Simulation summary

| crystal | system | functional | formation energy E<sub>f</sub> [eV] |
|---|---|---|---|
| zinc-blende SiGe | neutral vacancy on the Ge sublattice, 32-atom cell, Ge-rich | r2SCAN meta-GGA | 4.16 |